With DFT-r2SCAN, we obtain for hexagonal Y₃Mg₃CuZnAl (P-6, hexagonal) a mean Bader charge (Y) of 1.47 e, a mean Bader charge (Mg) of 1.25 e, a mean Bader charge (Cu) of -3.07 e, a mean Bader charge (Zn) of -2.46 e and a mean Bader charge (Al) of -2.64 e.
Calculations on hexagonal ordered Ba₀.₅Sr₀.₅ (P-6m2, hexagonal) with DFT-r2SCAN yield an interband ε2 (0.5 eV) of 28, an interband ε2 (0.75 eV) of 24, an interband ε2 (1 eV) of 22, an interband ε2 (1.25 eV) of 15, an interband ε2 (1.5 eV) of 13 and an interband ε2 (2 eV) of 13.
Calculations on monoclinic NaBiSn₂Br₈ (P2/m, monoclinic) with r²SCAN+rVV10 yield a calculated least direct gap of 2.37 eV and a calculated band gap with spin-orbit coupling of 1.40 eV.
With DFT-r2SCAN, we obtain for tetragonal Sc₅Ir₄Ga (P4/mmm, tetragonal) a reflectance (450 nm) of 39 %, a reflectance (550 nm) of 51 %, a reflectance (633 nm) of 61 % and a reflectance (650 nm) of 63 %.
With r²SCAN+U, we obtain for tetragonal Ce₃AmV₄O₁₆ (P-4m2, tetragonal) a mean Bader basin volume (Ce) of 16.9 Å³, a mean Bader basin volume (Am) of 17.4 Å³, a mean Bader basin volume (V) of 7.5 Å³ and a mean Bader basin volume (O) of 15.9 Å³.
With r²SCAN+rVV10, we obtain for monoclinic Rb₂HgAuI₆ (C2/m, monoclinic) a nearest neighbours (Hg–I) of 2.68 Å, a nearest neighbours (Au–I) of 2.76 Å and a nearest neighbours (Rb–I) of 3.70 Å.
Calculations on tetragonal YNiGa₂Al₄ (P4/mmm, tetragonal) with DFT-r2SCAN yield a states at the Fermi level of 0.18 per eV per atom.
Calculations on tetragonal CrAg₃Au₁₂ (P4/mmm, tetragonal) with DFT-r2SCAN yield a volume of 17.3 Å³/atom.